DFT results

With ωB97M-V/SMD//B3LYP-D4 with 12 explicit outer waters and a learned potential's vibrations, we obtain for the aqueous conversion of [Zr(C2H5O7P2)(OH)(H2O)4] (dodecahedral, singlet, ligand bound by 3 phosphoryl O, protonated at alcohol O and phosphoryl O) to [Zr(C2H6O7P2)(OH)2(H2O)2] (octahedral, singlet, ligand bound by 2 phosphoryl O, protonated at alcohol O and phosphoryl O ×2) (balanced by liquid water; ligand, in any protonation state: 1-hydroxyethane-1,1-diphosphonate) (remark: not checked against measurements; unsure by about 10 kJ/mol) a standard ΔG at 25 °C of 6.0 kJ/mol.
Calculations on the aqueous conversion of [Fe(C2H6O7P2)(H2O)4] (octahedral, quintet, ligand bound by 2 phosphoryl O, protonated at alcohol O and phosphoryl O ×2) to [Fe(C2H6O7P2)(H2O)3] (octahedral, quintet, ligand bound by 1 alcohol OH and 2 phosphoryl O, protonated at coordinated alcohol O and phosphoryl O ×2) (balanced by liquid water; ligand, in any protonation state: 1-hydroxyethane-1,1-diphosphonate) with ωB97M-V/SMD//B3LYP-D4 with no outer waters (remark: not checked against measurements) yield a standard ΔG at 25 °C of 4.9 kJ/mol.
Calculations on the aqueous conversion of [TiO(C2H4NO2)(OH)3(H2O)]²⁻ (distorted octahedral, singlet, ligand bound by 1 amine N) to [TiO(C2H4NO2)(OH)3]²⁻ (trigonal bipyramidal, singlet, ligand bound by 1 amine N) (balanced by liquid water; ligand, in any protonation state: glycinate) with PBE0-D3(BJ)/SMD//B3LYP-D4 with no outer waters (remark: not checked against measurements) yield a standard ΔG at 25 °C of -15.4 kJ/mol.
With ωB97M-V/SMD//B3LYP-D4 with 12 explicit outer waters and a learned potential's vibrations, we obtain for the aqueous conversion of [MoO2(C2H3O2)(OH)(H2O)2] (octahedral, singlet, ligand bound by 1 carboxyl O) to [MoO2(C2H3O2)(OH)(H2O)] (octahedral, singlet, ligand bound by 2 carboxyl O) (balanced by liquid water; ligand, in any protonation state: acetate) (remark: not checked against measurements; unsure by about 10 kJ/mol) a standard ΔG at 25 °C of 7.0 kJ/mol.
Calculations on the aqueous conversion of [Zn(C3H2O4)(H2O)4] (octahedral, singlet, ligand bound by 2 carboxyl O) to [Zn(C3H2O4)(H2O)5] (octahedral, singlet, ligand bound by 1 carboxyl O) (balanced by liquid water; ligand, in any protonation state: malonate) with LC-ωPBE-D3(BJ)/SMD//B3LYP-D4 with no outer waters (remark: not checked against measurements) yield a standard ΔG at 25 °C of 32.4 kJ/mol.
With PBE0-D3(BJ)/SMD//B3LYP-D4 with no outer waters, we obtain for the aqueous conversion of [Ni(P2O7)(H2O)4]²⁻ (octahedral, triplet, ligand bound by 2 phosphoryl O) to [Ni(P2O7)(H2O)5]²⁻ (octahedral, triplet, ligand bound by 1 phosphoryl O) (balanced by liquid water; ligand, in any protonation state: pyrophosphate) (remark: not checked against measurements) a standard ΔG at 25 °C of 24.8 kJ/mol.
Calculations on the aqueous conversion of [Y(NH3)(OH)(H2O)6]²⁺ (dodecahedral, singlet) to [Y(NH3)(OH)(H2O)4]²⁺ (octahedral, singlet) (balancing H2O in the liquid state) with ωB97M-V/SMD//B3LYP-D4 with no outer waters (remark: not checked against measurements) yield a standard ΔG at 25 °C of 5.9 kJ/mol.
With ωB97M-V/SMD//B3LYP-D4 with 12 explicit outer waters and a learned potential's vibrations, we obtain for the aqueous conversion of [Ca(HO2)(OH)(H2O)5] (capped octahedral, singlet, ligand bound by 1 OH, protonated at coordinated O) to [Ca(HO2)(OH)(H2O)5] (capped octahedral, singlet, ligand bound by 1 O, protonated at O) (ligand, in any protonation state: peroxide) (remark: not checked against measurements; unsure by about 10 kJ/mol) a standard ΔG at 25 °C of 19.0 kJ/mol.
With ωB97M-V/SMD//B3LYP-D4 with no outer waters, we obtain for the aqueous conversion of [VO2Cl2]⁻ (tetrahedral, singlet) to [VO2Cl2(H2O)]⁻ (trigonal bipyramidal, singlet) (balancing H2O in the liquid state) (remark: not checked against measurements) a standard ΔG at 25 °C of 24.5 kJ/mol.
With r2SCAN-D4/SMD//B3LYP-D4 with no outer waters, we obtain for the aqueous conversion of [Ga(C6H4O2)(OH)(H2O)3] (octahedral, singlet, ligand bound by 2 phenolic O) to [Ga(C6H4O2)(OH)(H2O)2] (trigonal bipyramidal, singlet, ligand bound by 2 phenolic O) (balanced by liquid water; ligand, in any protonation state: catecholate) (remark: not checked against measurements) a standard ΔG at 25 °C of 4.4 kJ/mol.
Calculations on the aqueous conversion of [TiOCl2(H2O)3] (distorted octahedral, singlet) to [TiOCl2(H2O)2] (square pyramidal, singlet) (balanced by liquid water) with PBE0-D3(BJ)/SMD//B3LYP-D4 with no outer waters (remark: not checked against measurements; a structure keeps a stray imaginary mode) yield a standard ΔG at 25 °C of 0.3 kJ/mol.
With r2SCAN-D4/SMD//B3LYP-D4 with no outer waters, we obtain for the aqueous conversion of [VCl(OH)(H2O)4]⁺ (octahedral, triplet) to [VCl(OH)(H2O)3]⁺ (trigonal bipyramidal, triplet) (balanced by liquid water) (remark: not checked against measurements) a standard ΔG at 25 °C of 20.6 kJ/mol.
Calculations on the aqueous conversion of [Te(OH)3(H2O)2]⁺ (distorted square pyramidal, singlet) to [Te(OH)3(H2O)]⁺ (seesaw, singlet) (balancing H2O in the liquid state) with LC-ωPBE-D3(BJ)/SMD//B3LYP-D4 with no outer waters (remark: not checked against measurements) yield a standard ΔG at 25 °C of -4.3 kJ/mol.
With PBE0-D3(BJ)/SMD//B3LYP-D4 with no outer waters, we obtain for the aqueous conversion of [Sn(C2O4)(OH)2(H2O)2] (octahedral, singlet, ligand bound by 2 carboxyl O) to [Sn(C2O4)(OH)2(H2O)3] (pentagonal bipyramidal, singlet, ligand bound by 2 carboxyl O) (balanced by liquid water; ligand, in any protonation state: oxalate) (remark: not checked against measurements) a standard ΔG at 25 °C of 20.9 kJ/mol.
With LC-ωPBE-D3(BJ)/SMD//B3LYP-D4 with no outer waters, we obtain for the aqueous conversion of [TiO(C2H3O2)(OH)3(H2O)]²⁻ (distorted octahedral, singlet, ligand bound by 1 carboxyl O) to [Ti(C2H3O2)(OH)5]²⁻ (octahedral, singlet, ligand bound by 1 carboxyl O) (balanced by liquid water; ligand, in any protonation state: acetate) (remark: not checked against measurements) a standard ΔG at 25 °C of 9.6 kJ/mol.
Calculations on the aqueous conversion of [Cu(NH2OH)(OH)(H2O)3]⁺ (square pyramidal, doublet, ligand bound by 1 amine N, protonated at O on N) to [Cu(NH2OH)(OH)(H2O)2]⁺ (square planar, doublet, ligand bound by 1 amine N, protonated at O on N) (balanced by liquid water; ligand, in any protonation state: hydroxylamine) with r2SCAN-D4/SMD//B3LYP-D4 with no outer waters (remark: not checked against measurements) yield a standard ΔG at 25 °C of 10.8 kJ/mol.
Calculations on the aqueous conversion of [B(C6H4O2)(OH)2]⁻ (tetrahedral, singlet, ligand bound by 2 phenolic O) to [B(C6H5O2)(OH)3]⁻ (tetrahedral, singlet, ligand bound by 1 phenolic O, protonated at phenolic O) (balanced by liquid water; ligand, in any protonation state: catecholate) with r2SCAN-D4/SMD//B3LYP-D4 with no outer waters (remark: not checked against measurements) yield a standard ΔG at 25 °C of 27.7 kJ/mol.
With r2SCAN-D4/SMD//B3LYP-D4 with no outer waters, we obtain for the aqueous conversion of [Bi(OH)3] (trigonal pyramidal, singlet) to [Bi(OH)3(H2O)] (seesaw, singlet) (balancing H2O in the liquid state) (remark: not checked against measurements) a standard ΔG at 25 °C of 6.6 kJ/mol.
With LC-ωPBE-D3(BJ)/SMD//B3LYP-D4 with no outer waters, we obtain for the aqueous conversion of [Ge(HO2)2(OH)4]²⁻ (octahedral, singlet, ligand bound by 2 O, protonated at O ×2) to [GeO(HO2)2(OH)2]²⁻ (trigonal bipyramidal, singlet, ligand bound by 2 O, protonated at O ×2) (balanced by liquid water; ligand, in any protonation state: peroxide) (remark: not checked against measurements) a standard ΔG at 25 °C of 15.8 kJ/mol.
Calculations on the aqueous conversion of [Cu(C2H7NO)(OH)(H2O)2]⁺ (square pyramidal, doublet, ligand bound by 1 alcohol OH and 1 amine N, protonated at coordinated alcohol O) to [Cu(C2H6NO)(H2O)3]⁺ (square pyramidal, doublet, ligand bound by 1 alcohol O and 1 amine N) (balanced by liquid water; ligand, in any protonation state: ethanolamine) with PBE0-D3(BJ)/SMD//B3LYP-D4 with no outer waters (remark: not checked against measurements) yield a standard ΔG at 25 °C of -3.7 kJ/mol.
Calculations on the aqueous conversion of [SbCl3(H2O)] (seesaw, singlet) to [SbCl3] (trigonal pyramidal, singlet) (balanced by liquid water) with PBE0-D3(BJ)/SMD//B3LYP-D4 with no outer waters (remark: not checked against measurements) yield a standard ΔG at 25 °C of -2.3 kJ/mol.
Calculations on the aqueous conversion of [Cd(HO2)(H2O)5]⁺ (octahedral, singlet, ligand bound by 1 O, protonated at O) to [Cd(H2O2)(OH)(H2O)4]⁺ (octahedral, singlet, ligand bound by 1 OH, protonated at O and coordinated O) (balanced by liquid water; ligand, in any protonation state: peroxide) with ωB97M-V/SMD//B3LYP-D4 with 12 explicit outer waters and a learned potential's vibrations (remark: not checked against measurements; unsure by about 10 kJ/mol) yield a standard ΔG at 25 °C of 14.0 kJ/mol.
Calculations on the aqueous conversion of [Ge(H2PO4)2(OH)2(H2O)] (trigonal bipyramidal, singlet, ligand bound by 2 phosphoryl O, protonated at phosphoryl O ×4) to [Ge(H2PO4)(H3PO4)(OH)3] (trigonal bipyramidal, singlet, ligand bound by 2 phosphoryl O, protonated at phosphoryl O ×5) (balanced by liquid water; ligand, in any protonation state: phosphate) with r2SCAN-D4/SMD//B3LYP-D4 with no outer waters (remark: not checked against measurements) yield a standard ΔG at 25 °C of 0.1 kJ/mol.
With r2SCAN-D4/SMD//B3LYP-D4 with no outer waters, we obtain for the aqueous conversion of [ScCl(OH)(H2O)4]⁺ (octahedral, singlet) to [ScCl(OH)(H2O)5]⁺ (pentagonal bipyramidal, singlet) (balanced by liquid water) (remark: not checked against measurements) a standard ΔG at 25 °C of 14.8 kJ/mol.
With ωB97M-V/SMD//B3LYP-D4 with no outer waters, we obtain for the aqueous conversion of [Ce(SO4)2(H2O)6]⁻ (tricapped trigonal prismatic, doublet, ligand bound by 3 sulfuryl O) to [Ce(SO4)2(H2O)5]⁻ (capped square antiprismatic, doublet, ligand bound by 4 sulfuryl O) (balanced by liquid water; ligand, in any protonation state: sulfate) (remark: not checked against measurements) a standard ΔG at 25 °C of -6.5 kJ/mol.
Calculations on the aqueous conversion of [Mn(C2H3O2)(H2O)4]⁺ (distorted octahedral, sextet, ligand bound by 2 carboxyl O) to [Mn(C2H3O2)(H2O)5]⁺ (octahedral, sextet, ligand bound by 1 carboxyl O) (balanced by liquid water; ligand, in any protonation state: acetate) with ωB97M-V/SMD//B3LYP-D4 with no outer waters (remark: not checked against measurements) yield a standard ΔG at 25 °C of 2.9 kJ/mol.
With LC-ωPBE-D3(BJ)/SMD//B3LYP-D4 with no outer waters, we obtain for the aqueous conversion of [Zn(C2H6O7P2)(H2O)4] (octahedral, singlet, ligand bound by 2 phosphoryl O, protonated at alcohol O and phosphoryl O ×2) to [Zn(C2H6O7P2)(H2O)4] (trigonal bipyramidal, singlet, ligand bound by 1 phosphoryl O, protonated at alcohol O and phosphoryl O ×2) (ligand, in any protonation state: 1-hydroxyethane-1,1-diphosphonate) (remark: not checked against measurements) a standard ΔG at 25 °C of 2.9 kJ/mol.
With ωB97M-V/SMD//B3LYP-D4 with 12 explicit outer waters and a learned potential's vibrations, we obtain for the aqueous conversion of [TiO(C3H2O4)(OH)2]²⁻ (square pyramidal, singlet, ligand bound by 2 carboxyl O) to [TiO(C3H2O4)(OH)2(H2O)]²⁻ (octahedral, singlet, ligand bound by 2 carboxyl O) (balanced by liquid water; ligand, in any protonation state: malonate) (remark: not checked against measurements; unsure by about 10 kJ/mol) a standard ΔG at 25 °C of 26.0 kJ/mol.
With ωB97M-V/SMD//B3LYP-D4 with no outer waters, we obtain for the aqueous conversion of [Ni(CH3O3S)(H2O)5]⁺ (octahedral, triplet, ligand bound by 1 sulfuryl O) to [Ni(CH3O3S)(H2O)4]⁺ (octahedral, triplet, ligand bound by 2 sulfuryl O) (balanced by liquid water; ligand, in any protonation state: methanesulfonate) (remark: not checked against measurements) a standard ΔG at 25 °C of 20.3 kJ/mol.
With r2SCAN-D4/SMD//B3LYP-D4 with no outer waters, we obtain for the aqueous conversion of [ZnF3(H2O)2]⁻ (trigonal bipyramidal, singlet) to [ZnF3(H2O)]⁻ (tetrahedral, singlet) (balanced by liquid water) (remark: not checked against measurements) a standard ΔG at 25 °C of -7.2 kJ/mol.
Calculations on the aqueous conversion of [Co(C2H2N3)(H2O)5]⁺ (octahedral, quartet, ligand bound by 1 ring N) to [Co(C2H2N3)(H2O)4]⁺ (trigonal bipyramidal, quartet, ligand bound by 1 ring N) (balanced by liquid water; ligand, in any protonation state: 1,2,4-triazole) with ωB97M-V/SMD//B3LYP-D4 with no outer waters (remark: not checked against measurements) yield a standard ΔG at 25 °C of 14.0 kJ/mol.
Calculations on the aqueous conversion of [La(H2PO4)(H2O)8]²⁺ (tricapped trigonal prismatic, singlet, ligand bound by 1 phosphoryl O, protonated at phosphoryl O ×2) to [La(H2PO4)(H2O)7]²⁺ (square antiprismatic, singlet, ligand bound by 1 phosphoryl O, protonated at phosphoryl O ×2) (balanced by liquid water; ligand, in any protonation state: phosphate) with r2SCAN-D4/SMD//B3LYP-D4 with no outer waters (remark: not checked against measurements) yield a standard ΔG at 25 °C of 1.4 kJ/mol.